First-principles data

Within r²SCAN+D3(BJ), monoclinic Hf4S5Se2Te (Cm, monoclinic) is found to have a cell parameter a of 25.22 angstrom, a b-axis lattice constant of 3.701 angstrom and a lattice constant c of 6.402 angstrom.